Calculated properties

La2Hg2Cd12Zn3 (space group C2/m) was studied in DFT (r2SCAN), where its V/N equals 22 Å3/atom.